DFT results

When an O vacancy holding two H in amorphous InGaZnO4 of low density (5.24 g/cm³) (mean over sites) is calculated with DD-PBE0 (remark: a learned potential made the glass; not checked against measurements), the easiest single-hop barrier for hydrogen migration among the metal cations, charge state 0 is 0.79 eV, the minimum elementary-step reaction barrier from two metal-coordinated H to one metal-coordinated H plus a hydroxyl (defect charge 0) is 1.77 eV and the lowest activation energy Ea for forming H₂ from two metal–hydrogen bonds in one step (charge 0) is 1.47 eV. We ran RPBE//rev-vdW-DF2 on cyclo[C(CH₂CH₃)(SiH)CHCHCHCH]* → EtCp* + SiH* on Si-terminated NiSi₂(111) (remark: not checked against measurements) and found that its reaction energy with each species adsorbed separately is -0.11 eV. We ran optB88-vdW//rev-vdW-DF2 on an ethylcyclopentadienyl adlayer on the mixed Ni/Si-terminated NiSi(111) surface (slab cell with a surface area of 1.16 nm²) (remark: not checked against measurements) and found that its integral formation energy per adsorbate at 0.9 nm⁻², CH₄(g)/H₂(g) references is 5.17 eV, its integral formation energy per adsorbate at 1.7 nm⁻², CH₄(g)/H₂(g) references is 5.19 eV, its integral formation energy per adsorbate at 2.6 nm⁻², CH₄(g)/H₂(g) references is 5.18 eV, its integral formation energy per adsorbate at 3.5 nm⁻², CH₄(g)/H₂(g) references is 5.78 eV and its integral formation energy per adsorbate at 4.3 nm⁻², CH₄(g)/H₂(g) references is 6.29 eV. We ran B3LYP-D4/C-PCM with 12 explicit outer waters on Ca(HO₂)(H₂O)₆⁺ (aq) (dodecahedral, singlet, ligand bound by 1 O and 1 OH, protonated at coordinated O; ligand, in any protonation state: peroxide) and found that its average Ca–O(ligand) bond length is 2.349 Å, its mean bond length from Ca to the ligand's OH is 2.482 Å, its mean Ca–O(H2O) bond length is 2.491 Å, its number of hydrogen bonds accepted from the solute by outer-shell water molecules is 13 and its number of H-bonds accepted from outer-shell waters is 5. When the gas-phase dissociative electron attachment e⁻ + RuHCl2 → RuCl2⁻ + H is calculated with ωB97M-V//ωB97X-D3(BJ) (remark: not checked against measurements), the 0 K thermochemical threshold energy is -0.49 eV. We ran DFT (LDA) on a (100) superlattice of rutile TiO2 and ZrO2 (3 and 3 cation planes in turn, stress-free, space group P2, the ideal rutile cell's axes) (remark: not checked against measurements; undoped rutile TiO2 comes out much too soft) and found that its site-averaged Ti polar displacement δa is 0.000 Å, its mean Ti polar displacement ⟨ub⟩ is 0.000 Å and its avg. Ti polar shift ∥ c is 0.210 Å. We ran r2SCAN ΔSCF on a Zn atom (neighbours O at 1.95, 1.99 and 2.03 Å; H at 1.63 Å; nearest metal Zn at 2.79 Å; 1.63 Å from the defect) at interstitial H (charge -1; as H on metal; nearest metals Zn at 1.6 Å, Zn at 1.7 Å, In at 2.6 Å, In at 2.7 Å and In at 3.5 Å) in amorphous In-Ga-Zn oxide (In:Ga:Zn = 3:1:1) (remark: not checked against measurements; a learned potential made the glass; usually not the lowest form at this charge; includes a lasting rearrangement of the glass; without the cell's charged background, about 0.2 eV higher per unit of positive charge) and found that its ΔEB(Zn 2p) with respect to the pristine-film Zn average is -0.18 eV. When substitutional Ar solute on the Ru site at the core of a basal-slip ⟨a⟩ edge dislocation in Ru [P6₃/mmc, #194] (dislocation with 1/3⟨11-20⟩ Burgers vector on the (0001) slip plane, line parallel to ⟨1-100⟩, supercell length 9.3 Å per defect along the line) is calculated with RPBE on PBEsol geometries (remark: the same calculation in r2SCAN missed its lab check in other metals), the segregation energy to the dislocation, sign chosen so that positive means attraction is 3.63 eV. We ran transition-state theory on optB88-vdW//r2SCAN+rVV10 on MoF6 adsorbed on Ru(0001) surface covered by disordered RuO₂ with 3.8 OH/nm² (Ru native-oxide model) (at a gas pressure of 10 Pa, in a 1.57 nm² simulation cell) (remark: not checked against measurements; a structure isn't fully relaxed; its electronic state is in doubt; one patch of a glass that a learned potential made; the reference surface relaxed to a lower form) and found that its log10 of the equilibrium site occupancy (fraction of sites) by the intact molecule at 250 °C, neglecting reactions is -1.0. When an O atom (bonded to 3 In; 3.58 Å from the defect) at an O vacancy (charge 0; the missing O was bonded to 4 In; nearest metals In at 1.8 Å, In at 2.2 Å, In at 2.9 Å, In at 3.0 Å and In at 3.1 Å) in amorphous In2O3 is calculated with DFT (r2SCAN) (remark: such values missed their lab check; a learned potential made the glass; it may ionize in a larger cell; includes a lasting rearrangement of the glass; the sign means little, as η is near 1), the NQCC C_Q for ¹⁷O is 3.05 MHz and the electric-field-gradient (EFG) asymmetry η is 0.91. We ran LAK on NbPt₃ [P2₁/m, #11] (structure optimized with r2SCAN, axes chosen so that c > b > a) and found that its average carrier speed at the Fermi level is 3.93 ×10⁵ m/s. When the gas-phase reaction BCl3 + H2S → BCl2(SH) + HCl is calculated with CCSD(T)//PBE0-D3(BJ) (remark: not checked against measurements; the barrier from the reactants' complex may be much higher), the one-step barrier height in enthalpy at 298 K with respect to the free reactants is 92.2 kJ mol⁻¹. When an In atom (bonded to 4 O; 3.50 Å from the defect) at interstitial H (charge -1; as H on metal; nearest metals In at 1.9 Å, In at 1.9 Å, In at 2.9 Å, Zn at 3.3 Å and Ga at 3.4 Å) in amorphous 2:1:1 indium-gallium-zinc oxide is calculated with DFT (r2SCAN) (remark: such values missed their lab check, which had only other elements; a learned potential made the glass; usually not the lowest form at this charge), the indium-115 quadrupolar coupling C_Q is -315 MHz and the electric-field-gradient (EFG) asymmetry η is 0.71. We ran CCSD(T)//ωB97X-D3(BJ) on the gas-phase dissociative ionization e⁻ + VMe2 → VMe + CH3⁺ + 2 e⁻ (remark: not checked against measurements) and found that its 0 K thermochemical threshold energy is 12.35 eV. We ran HSE06 on r2SCAN+rVV10 geometries on zinc blende Al0.75Sc0.25N with Si on 18.8% of the cation sites and compensating vacancies on 6.25% of the cation sites (stress-free, one quasi-random Al24Sc12Si9N48 cell) (remark: this method missed its lab check) and found that its computed Eg (counting any defect levels) is 3.06 eV. We ran HSE06 on r2SCAN geometries on a Ga atom (bonded to 4 O at 1.83 to 1.90 Å) in amorphous indium gallium oxide with an atomic In:Ga ratio of 3:1 (defect-free, melt-quenched sample 1) (remark: such values missed their lab check; a learned potential made the glass) and found that its gallium-71 quadrupolar coupling C_Q is 36.3 MHz.